Simulation summary

Task: estimate the CHGNet 0.3.0 (machine-learned potential) result for orthorhombic diindium selenide (Fmm2) (remark: doubtful: it relaxed to a cell whose proportions differ from the given one's by over 8%).
Answer: atomic volume 28.5 Å³ per atom

Q: What does PET-OMat-S (machine-learned potential) give for rhombohedral Mn$_{2}$HgC (R$\bar{3}$m)?
A: The atomic volume is 12.8 Å³ per atom.